DFT results

DFT-HSE06 run on MgHgS2 (space group Cm) finished: shortest Hg nearest-neighbour distance = 2.561 Å, longest Hg bond length in the first coordination shell = 2.570 Å